Computed values

Crystal & Case & Theory & Remark & Shortest Zn-O bond distance [Å] & max. Zn-O bond distance [Å] & Shortest Zn–F bond length to the adsorbate [Å] & Longest Zn–F bond length to the adsorbate [Å] \\
\hline
bare wurtzite ZnO(10-10) & surface Zn atom (bonded to 2 O, and to 2 F of the adsorbate; level with the adsorbate-free surface's top heavy atom) beside the adsorbed product of the step WF5* → WF4* + F* (earlier: WF6 dissociates at its bond to F), coverage 0.75 per nm² & r2SCAN+rVV10 & the product may have lower forms & 1.92 & 1.95 & 1.90 & 2.10 \\